Formula, Case, Method, Abbe number
behierite (tantalum borate), "gap: HSE06, wavelength: 589, thickness: 500", "an independent-particle absorption spectrum (r²SCAN, shifted to HSE06's gap)", 40.3